Compound  Space group  System  Theory  Remark  Result  measured
CsRbNa2Ti2O6  Amm2  -  r2SCAN+D3(BJ)  -  mean electronic relative permittivity 3.311; long-wavelength refractive index (mean over directions) 1.819  -
CaClCs2I3  #71  -  r2SCAN meta-GGA  -  mean electronic relative permittivity 2.881; long-wavelength refractive index (mean over directions) 1.697  -
AtH4N  #44  +1% (001) biaxial strain  r2SCAN meta-GGA  -  mean electronic relative permittivity 3.067; long-wavelength refractive index (mean over directions) 1.751  -
ordered Mg0.5Cd0.5SiSb2  #82  -  HLE16  doubtful  mean electronic relative permittivity 12.09; long-wavelength refractive index (mean over directions) 3.477  -
AgGaO5S  #15  -  r2SCAN+D3(BJ)-ATM  -  mean electronic relative permittivity 3.340; long-wavelength refractive index (mean over directions) 1.827  -
Ca2LaNbO6  #12  -  r2SCAN meta-GGA  -  mean electronic relative permittivity 4.324; long-wavelength refractive index (mean over directions) 2.079  -
ordered Ga0.8Al0.2As  #82  -  r2SCAN+D4  doubtful  mean electronic relative permittivity 10.74; long-wavelength refractive index (mean over directions) 3.277  -
Ag2Br2Cl2Hg  #5  shear strain of +2.25% between the [001] and [010] directions  DFT (PBEsol)  doubtful  mean electronic relative permittivity 4.527; long-wavelength refractive index (mean over directions) 2.128  -
MgBeSi2As4  I-4  -  DFT (PBEsol)  doubtful  mean electronic relative permittivity 11.05; long-wavelength refractive index (mean over directions) 3.324  -
BaCdHP  #186  using the BaCaPH cell parameters  r2SCAN meta-GGA  doubtful  mean electronic relative permittivity 8.035; long-wavelength refractive index (mean over directions) 2.835  -
Ba4Ge2SeS7  P1  -  r2SCAN+D3(BJ)-ATM  -  mean electronic relative permittivity 4.685; long-wavelength refractive index (mean over directions) 2.165  -
ordered Sn0.5Ge2.5N4  #6  -  DFT (PBEsol)  -  mean electronic relative permittivity 5.502; long-wavelength refractive index (mean over directions) 2.345  -
GeO4Zn2  #121  -  GAM  -  mean electronic relative permittivity 3.362; long-wavelength refractive index (mean over directions) 1.833; birefringence (extraordinary less ordinary index) 0.018  GeO4Zn2 (hexagonal, R-3): refractive index 1.769 (at 589 nm, in the basal plane)
Pb4STe3  C2/m  +1.5% uniaxial strain along [010]  DFT (PBEsol)  doubtful  mean electronic relative permittivity 26.99; long-wavelength refractive index (mean over directions) 5.195  -
I6MgRbSb  #149  -  AM05  -  mean electronic relative permittivity 4.227; long-wavelength refractive index (mean over directions) 2.056; birefringence (extraordinary less ordinary index) -0.309  -
Mg2N3V  #15  -  DFT (PBEsol)  doubtful  mean electronic relative permittivity 9.042; long-wavelength refractive index (mean over directions) 3.007  -